Computed values

[ωB97M-V//r2SCAN+rVV10 with a CCSD(T) cluster correction] silanol-terminated SiO2(101) in the α-cristobalite structure, α_OH = 4.9 OH/nm² (single silanols only), reaction O-SiMe2(NMe2)* + NH2 → O-SiMe2(NMeCH2)* + NH3 (hydrogen abstraction by a radical; following O-H* + SiMe2(NMe2)2 → O-SiMe2(NMe2)* + HNMe2; the grafted Si is bonded to one O of the surface), 1.63 nm² surface cell (remark: not checked against measurements): adsorption energy before reaction (negative if bound) = -0.06 eV, E_rxn (separated products vs. separated reactants) = -0.56 eV, reaction energy excluding product desorption (separated reactants to adsorbed products) = -0.71 eV, desorption energy of the volatile product = 0.15 eV
[r2SCAN+rVV10] (111) surface of silicon with every outermost atom terminated by a single hydrogen atom, etch step (*Si)SiH(OH)2 + HF(g) → *SiH + SiHF(OH)2(g) (HF breaking the last Si-Si back bond), 1.15 nm² surface cell (remark: not checked against measurements): reactant adsorption energy (negative if bound) = -0.51 eV, energy of reaction for infinitely separated reactants and products = -1.39 eV, final-state energy relative to the separated reactants (products still adsorbed) = -1.62 eV, E_des of the gaseous product = 0.23 eV